DFT results

Task: estimate the r²SCAN-L result for SrRuRhP2 [No. 119].
Answer: mean density of states in a window of roughly ±0.2 eV centred on E_F 0.328 states/eV per atom

Task: estimate the HSE06 hybrid DFT result for In3P2As [No. 186].
Answer: average electron effective mass 0.07 m_0

Q: What does optPBE-vdW give for HfZrPtSe6 [No. 156]?
A: The cell volume per atom is 25 A^3/atom.

Task: estimate the DFT-LDA result for BaCu2Al [No. 166] (+2.25% [0001] uniaxial strain, lateral dimensions fixed) (remark: without LO-TO splitting).
Answer: highest Γ-point phonon frequency 336 1/cm

Q: What does DFT (PBEsol) give for Ta3TiC2Sn2 [No. 156]?
A: The cell volume per atom is 15 A^3/atom.

Task: estimate the DFT (PBEsol) result for Cs2Na2Mg4As3P [No. 107] (pressurized to 4 GPa).
Answer: minimum optical phonon frequency ω_min at the Γ point (imaginary modes negative) 60.37 1/cm

Q: What does DFT (PBEsol) give for YScPdCu [F-43m]?
A: The ρ(300 K) is 26 μΩ cm.

Task: estimate the DFT (PBEsol) result for Au2AgIn [No. 12].
Answer: mean density of states in a window of roughly ±0.2 eV centred on E_F 0.312 states/eV per atom, average Fermi velocity 11.25 10⁵ m/s, Voigt–Reuss–Hill shear modulus 23.47 GPa, E_VRH 66.35 GPa, free-carrier plasma energy averaged over all directions 8.446 eV and orientation-averaged ρλ product 8.762 10⁻¹⁶ Ω m²